DFT results

1. vacant O site near the boundary between non-crystalline SiO2 and non-crystalline InGaZnO4 (model 2), at a depth of 0.5 Å in amorphous SiO2 from interface 2, with 1 Si and 2 Zn nearest neighbors: TASK (remark: one site in one model; a metastable level in HSE06; includes a wider rearrangement of the stack; the same calculation in HSE06 missed its lab check) (+1/0) charge transition level above the a-InGaZnO4 VBM 0.63 eV